Simulation summary

According to rVV10, the point defect v_{Pt}^{×} (site 2 of 5) in trigonal Pt5S4Se5Te (No. 156) (45 atoms per supercell) has an average DOS within approximately ±0.4 eV of the Fermi level of 0.367 states/eV per atom.
According to r²SCAN, the point defect Ag_{Sn} in monoclinic Ba2CaSnSe4 (No. 10) (1 out of 4) has a ΔE_sub of 1.29 eV.
According to WC, the (11-20) surface of Pd2AsTe (P-6m2) (6.0 Å film) has a WF of 4.82 eV.
According to PBE0, the point defect v_{Sn}^{×} in tetragonal SnSi5C6 (No. 115) (48 atoms per supercell) (remark: doubtful) has a total magnetization of the cell of 2 μB and a maximum local spin moment of 0.273 μB.